| formula | symmetry | method | result |
|---|---|---|---|
| barium cadmium arsenide BaCd₂As₂ | #62 | PBE | E_f -0.62 eV atom⁻¹ |
| RbAu4In4 | I4/m | r²SCAN+rVV10 | volume 24.8 Å³ per atom |